monoclinic InGa4As3NSb (Cm, No. 8)
functional: HSE06
remark: doubtful: it includes the strain energy of another functional's geometry
mixing energy relative to InGa4As4Sb and InGa4N4Sb in the Cm structure: 44.18 meV/atom